Computed values

At the r²SCAN level, a Ga atom (bonded to 5 O; 3.86 Å from the defect) at an O vacancy (charge 0; the missing O was bonded to 2 In and 2 Zn; nearest metals Zn at 1.7 Å, In at 1.9 Å, In at 2.1 Å, Zn at 2.6 Å and Zn at 3.2 Å) in amorphous InGaZnO4 (cooled at 270 K/ps) (remark: such values missed their lab check; a learned potential made the glass) shows a nuclear quadrupole coupling constant C_Q of ⁷¹Ga of -8.1 MHz and an electric-field-gradient (EFG) asymmetry η of 0.65.